DFT results

formula	system	theory	remark	energy difference from the wurtzite phase, E − E_wurtzite [meV per formula unit]
layered hexagonal (held flat) GaN with Mg on 12.5% of the cation sites and Mo on 4.17% of the cation sites	stress-free, one quasi-random Ga40Mg6Mo2N48 cell	r2SCAN+rVV10	not checked against measurements	331.5